{"compound": "Ag3SbO3", "space_group": "I-43m", "method": "SevenNet-l3i5 (machine-learned potential)", "polycrystalline longitudinal elastic wave velocity vl [km/s]": 3.085, "polycrystalline transverse sound velocity [km/s]": 1.089, "Debye temperature from elastic wave velocities [K]": 145.3}